HISS predicts that P substituting for C (PC) in Mo2WC3 (space group P-62m) (1 in every 18 substituted) has a mean density of states in a window of roughly ±0.4 eV centred on EF of 0.111 states/eV per atom.
vdW-DF-cx predicts that Ba substituting for Sr (BaSr) in AuIrSr2C (space group P4/mmm) (1 in every 12 substituted) has a mean density of states in a window of roughly ±0.4 eV centred on EF of 0.353 states/eV per atom.
vdW-DF3-opt2 gives Ba4Ga3Ge (space group Pmm2) a mean density of states in a window of roughly ±0.4 eV centred on EF of 0.924 states/eV per atom.
HSE06 gives CaSn2Bi2 (space group Cmcm) a mean density of states in a window of roughly ±0.4 eV centred on EF of 0.332 states/eV per atom.